GGA-PBEsol run on monoclinic ferrous pyrophosphate (Fe2P2O7) (space group P2_1/c) finished: net moment = 0.73 μB per atom
HSE run on rhombohedral Ag3Mn3VS8 (space group R-3m), under biaxial strain of +1.5% in the (0001) plane, other dimensions fixed finished: net moment = 0.87 μB per atom
DFT-LDA run on tetragonal Co3Pd5 (space group P4/mmm) finished: net moment = 0.93 μB per atom
DFT-LDA run on tetragonal NiZrGeAs (space group P4/nmm) finished: net moment = 0.00 μB per atom
DFT-LDA run on MnCu4ZnAlGa (space group P4/mmm), on the lattice of MnCu4ZnInGa finished: net moment = 0.40 μB per atom
HSE03 run on tetragonal Mn4Pd5 (space group I4/mmm) (remark: not the ground state) finished: net moment = 2.08 μB per atom
DFT-LDA run on monoclinic IrCo5 (space group C2/m) finished: net moment = 1.17 μB per atom
GGA-PBEsol run on cubic manganese aluminum (MnAl) (space group Pm-3m), ++−− spin pattern finished: net moment = 0.00 μB per atom